DFT results

| Formula | Symmetry | System | Method | Electron band mass [m0] |
|---|---|---|---|---|
| α-quartz GeO2 | P3121 | -1% uniaxial strain along [0001] | DFT (r2SCAN) | 0.41 |